DFT results

formula; symmetry; system; theory; volume [Å³/atom]
ordered Si0.375Ge0.625; P-43m; (001) biaxial strain, ε = -0.5%; Tersoff (force field); 21.5